Within hybrid DFT (HSE06), the In–vacancy complex (InHf–VO) in monoclinic HfO2 (No. 14) (on the O site with 3 Hf neighbours at a mean 2.08 Å, net spin 1 μB at charge 0 and 0 μB at charge -1) (remark: one charge is never the lowest (negative U)) is found to have an offset ΔQ of the potential energy curve minima for charge states 0 and -1 of 6.95 amu^½ Å and a largest atomic displacement between the 0 and -1 charge states of 0.62 angstrom.
The F–vacancy complex (FC–VSi) in 4H-SiC (on the hexagonal site of C and the quasi-cubic site of Si, net spin 1 μB at charge 0 and 0 μB at charge -1) was studied in hybrid DFT (HSE06), where its offset ΔQ of the potential energy curve minima for charge states 0 and -1 equals 0.74 amu^½ Å and its largest atomic displacement between the 0 and -1 charge states equals 0.07 angstrom.
Within hybrid DFT (HSE06), interstitial O in alpha-quartz SiO2 (P3221) (net spin 1 μB at charge +1 and 0 μB at charge 0, in a metastable form at charge +1) is found to have an offset ΔQ of the potential energy curve minima for charge states +1 and 0 of 2.99 amu^½ Å and a largest atomic displacement between the +1 and 0 charge states of 0.36 angstrom.
Sb substituting for Si (SbSi) in beta-Si3N4 (net spin 1 μB at charge -2 and 0 μB at charge -3) was studied in DFT (r2SCAN) (remark: it has rearranged away from the named sites), where its offset ΔQ of the potential energy curve minima for charge states -2 and -3 equals 4.37 amu^½ Å and its largest atomic displacement between the -2 and -3 charge states equals 0.73 angstrom.